Li2ZrRh4Bi (R-3m) / PBE / density of states within about 0.4 eV of the Fermi energy: 0.338 states/eV per atom
tungsten molybdenum silicide WMoSi4 (P4/mmm, No. 123), neutral molybdenum vacancy (V_Mo), 24-atom cell / r²SCAN / density of states within about 0.4 eV of the Fermi energy: 0.154 states/eV per atom
intermetallic TaNbAl6 (Cmmm, No. 65), neutral niobium on the tantalum site (Nb_Ta), 32-atom cell / LDA / density of states within about 0.4 eV of the Fermi energy: 0.161 states/eV per atom
GeSi2C2Sn (P3m1), Bi substituting for Sn (site 2 of 2), 16.7% Bi / PBE / density of states within about 0.4 eV of the Fermi energy: 0.133 states/eV per atom